Simulation summary

(11-20)-oriented LuAgSn surface (space group P63mc), 9.2 Å film by r2SCAN+SOC (remark: doubtful: it includes the strain energy of another functional's geometry) → surface energy 1.2 J/m²